Simulation summary

With LDA, we obtain for a neutral interstitial C atom in FeB-type ZrSi (32-atom cell, Zr-rich) (remark: doubtful: it includes the strain energy of another functional's geometry) a formation energy of 1.48 eV.

Calculations on the PbSi2Ge3 (100) surface in #119 (8.2 Å film) with PBE yield a vacuum work function of 4.53 eV.

Calculations on NaAgSc2Se4 in #123 with LDA yield a mean atomic volume of 20.1 Å³/atom.

Calculations on the L12 HfRh3 (111) surface (9.1 Å film) with optB86b-vdW yield a vacuum work function of 4.83 eV.

With PBE, we obtain for CdSnMoO6 in P312 an a of 5.340 Å and a cell parameter along the c axis of 4.852 Å.

With r2SCAN+rVV10, we obtain for a neutral interstitial Ar atom in KBiS2 in #166 (28-atom cell, from the pure elements) (remark: doubtful: it includes the strain energy of another functional's geometry) a formation energy of 2.09 eV.

Calculations on a Br atom occupying a S lattice site in LiGaS2 in #164 (1 in 18) with SevenNet-l3i5 (machine-learned potential) yield an energy of substitution of -0.35 eV.

With PBE, we obtain for Al3Ag in Pm-3m a ρ of 4.624 g/cm3, a mean distance to the closest neighbouring atom of 2.883 Å, an a of 4.078 Å, an average distance d_avg from Al to the 12 nearest atoms of 2.883 Å and an average distance d_avg from Ag to the 12 nearest atoms of 2.883 Å.

With B3PW91, we obtain for Li2AsPSe4 in P1 (remark: doubtful: it includes the strain energy of another functional's geometry) an enthalpy of mixing ΔH_mix from the Cc end members LiAsSe2 and LiPSe2 of -0.132 meV per atom.

Calculations on a neutral vacancy on the N sublattice (next to 4 Hf and 2 Zr) in Hf3ZrN4 in #221 (32-atom cell) with LDA yield an average DOS within approximately ±0.4 eV of the Fermi level of 0.325 states/eV per atom.

Calculations on a sheet of MoSeTe in P63mc (2 layers) with PET-OMat-S+D3(BJ) (machine-learned potential) yield an energy of cleavage of 0.61 J/m².

Calculations on a neutral Zn-on-Mg antisite in Mg3ZnO4 in Pm-3m (32-atom cell, from the pure elements) with PBE+D3(BJ) (remark: doubtful: it includes the strain energy of another functional's geometry) yield a formation energy of 3.06 eV.